{"formula": "6-atom Ti cluster on bare CoSi2(111), ending in a Si-Co-Si trilayer", "case": "most stable horizontal arrangement", "xc": "r²SCAN+rVV10", "remark": "the flat form may be barely stable, or a saddle; the flat form isn't level", "shortest Ti-Ti distance in the cluster [Å]": 2.73, "nearest-neighbor distance to a surface Co atom [Å]": 2.33, "Bader net charge on the supported cluster (positive = electron-deficient) [e]": 5.36, "sum of the Hirshfeld spin moments of the cluster atoms [Bohr magnetons]": 3.7, "cluster–substrate binding energy excluding the relaxation of the detached cluster (positive = bound) [eV]": 23.22}